ScAsO4 in Cmcm
functional: DFT-PBEsol
volume: 12.8 Å³ per atom

LaZn₃In intermetallic in C2/m, Zn-site Ga (4-fold site), site fraction 1/18
functional: DFT-PBEsol
density of states within about 0.4 eV of the Fermi level: 0.445 states/eV per atom